Computed values

tetragonal Bi4Zr4Cd3Zn in I4mm, No. 107 | rev-vdW-DF2 (remark: doubtful: it includes the strain energy of another functional's geometry) | energy of formation -0.27 eV per atom
rhombohedral AgBC4P3N in R3m, No. 160 | PET-OMAD-S (machine-learned potential) | energy of formation 0.91 eV per atom
trigonal ZnAu3Sc2 in P-3m1, No. 164 | rev-vdW-DF2 (remark: doubtful: it includes the strain energy of another functional's geometry) | energy of formation -0.73 eV per atom
trigonal MoTa3Si2C2 in P3m1, No. 156 | rev-vdW-DF2 (remark: doubtful: it includes the strain energy of another functional's geometry) | energy of formation -0.50 eV per atom
orthorhombic Sn5Ge4Si in Imm2, No. 44 | r2SCAN meta-GGA | energy of formation 0.08 eV per atom
hexagonal Nb2Si in P-62m, No. 189 | DFT-LDA (remark: doubtful: it includes the strain energy of another functional's geometry) | energy of formation -0.52 eV per atom
orthorhombic Al4AsSb3 in Amm2, No. 38 | r2SCAN meta-GGA | energy of formation -0.33 eV per atom
triclinic GaIn3S4Te2 in P1, No. 1 | r2SCAN meta-GGA | energy of formation -0.63 eV per atom
orthorhombic CsK2I2Br in Immm, No. 71 | PET-OMat-S (machine-learned potential) | energy of formation -1.69 eV per atom
trigonal Al3YSc2N6 in P3m1, No. 156 | r2SCAN meta-GGA | energy of formation -1.61 eV per atom
MgCd3O4 in Pmmm | RPA@r2SCAN | energy of formation -1.66 eV per atom
tetragonal ScY2AgC in P4/mmm, No. 123 | HSE06 hybrid DFT | energy of formation -0.39 eV per atom
cubic BiTaCs2O6 in Fm-3m, No. 225 | HSE06 hybrid DFT (remark: doubtful: it includes the strain energy of another functional's geometry) | energy of formation -1.67 eV per atom
hexagonal Rh3V in P6_3/mmc, No. 194 | MS-B86bl (remark: doubtful: it includes the strain energy of another functional's geometry) | energy of formation -0.44 eV per atom
tetragonal Pt2KAs2 in I4/mmm, No. 139 | DFT-LDA (remark: doubtful: it includes the strain energy of another functional's geometry) | energy of formation -0.36 eV per atom
BaZn3Si in I4mm | SCAN | energy of formation -0.27 eV per atom